DFT results

Within r2SCAN, the (10-10) surface of MgAl2B6 (P6/mmm) (4.5 Å film) is found to have a mean NN distance of 1.923 Å, a geometric slab thickness excluding atomic radii of 3.193 Å and a closest atom–atom distance of 1.681 Å.
A (101̄0) surface slab of MgNi₂In (approximately 11 Å thick, indexed in the ordered unit cell, with Tl on the outermost In sites) was studied in LDA, where its electron work function equals 4.70 eV.
The (010) surface of AgGe2As3 (Cc) (6.1 Å film) was studied in r2SCAN, where its surface energy γ equals 0.61 J m⁻².
Within r²SCAN+D3(BJ), trigonal HfSn₄Se₁₀ (P3̄m1) is found to have a formation enthalpy of -0.66 eV/atom.
Within HSE06, the (010) surface of CsZnInP2 (C2/m) (8.3 Å film) is found to have an ionization energy of 4.04 eV.
the (010) orthorhombic NbW₂Mo surface (Immm) (4.5 Å thin film) was studied in HISS, where its calculated bandgap energy equals 0.00 eV.
A neutral Te vacancy (next to 1 In, 2 La and 3 Sr) in Sr2LaInTe4 (P2/m) (32-atom cell) was studied in TM (remark: doubtful: the moment doesn't fit the electron count, so bands are partly filled on this k-mesh), where its net spin magnetic moment per cell equals 0.667 μB and its maximum local spin moment equals 0.072 μB.
Within PBEsol, the point defect Ga_Sn (site 1 of 2) in tetragonal TiPt₁₂Sn₃ (P4/mmm) (1 out of 6) is found to have an electronic DOS in a window of about ±0.4 eV centered on the Fermi energy of 0.382 states/eV per atom.
monoclinic BiIn₂SbTe₆ (Pm) was studied in rev-vdW-DF2, where its electronic DOS in a window of about ±0.2 eV centered on the Fermi energy equals 0.116 states/eV per atom.
tetragonal FeIr₄Al₃ (P4/mmm) was studied in PBEsol, where its electronic DOS in a window of about ±0.4 eV centered on the Fermi energy equals 0.640 states/eV per atom, its DOS spin polarization near EF equals -64.00 % and its maximum local spin moment equals 3.094 μB.
Within PBEsol, the (010) surface of Cs2SnHg2Te4 (C2/m) (7.0 Å film) is found to have a calculated bandgap energy of 0.98 eV.
tetragonal Pt₂Cu₃ (P4₂/m) was studied in PBEsol, where its formation enthalpy equals -0.10 eV/atom.
tetragonal CdAl₂Te₄ (P4̄2m) was studied in r2SCAN, where its lattice constant a equals 6.003 Å and its c-axis lattice parameter equals 6.393 Å.
rhombohedral Mg₃Rh₃In (R3̄m) was studied in r2SCAN, where its lattice constant a equals 8.806 Å and its c-axis lattice parameter equals 5.361 Å.
Within r²SCAN+SOC, the point defect Si_Ge (next to 3 Cu and 6 Sc) in trigonal ScCuGe (P31m) (1 out of 9) is found to have an electronic DOS in a window of about ±0.4 eV centered on the Fermi energy of 0.191 states/eV per atom.
A two-dimensional crystal of monoclinic Nb₃ReSe₈ (Cm) (1-layer slab) was studied in r²SCAN+D3(BJ), where its energy of cleavage equals 0.45 J m⁻².